First-principles data

Calculations on MoO2Cl2 adsorbed on a full inhibitor layer of (dimethylamino)trimethylsilane (bound by SiMe3(NMe2) + F* → C2H6N* + SiC3H9F; 2.5 per nm²), less one molecule per cell, on amorphous HfO2 slab terminated by 6.7 F per nm² (1.19 nm² cell) with rev-vdW-DF2//r²SCAN+rVV10 (remark: not checked against measurements; one patch of a glass that a learned potential made; the slab has a lower form) yield an energy of molecular adsorption, with negative values meaning bound of -1.07 eV.

With transition-state theory on rev-vdW-DF2//r²SCAN+rVV10, we obtain for the reaction [CH2O3S]H* + RuO4 → [CH2O3S]ORuO2(OH)* at a full inhibitor layer of methanesulfonic acid (bound by MeSO3H → CH3SO3* + ½ H2; 5.6 per nm²) on bare TiN(100) (1.78 nm² cell, gas at 10 Pa) (remark: not checked against measurements; an unconfirmed saddle; its electronic state is in doubt; the adsorbed precursor is ionized, so this holds only at about one per cell; with estimated vibrations) an activation energy for reaction out of the adsorbed state from the Arrhenius equation at 250 °C of 1.55 eV and a base-10 logarithm of the unimolecular rate constant from the adsorbed state in s⁻¹ at 250 °C of -4.1.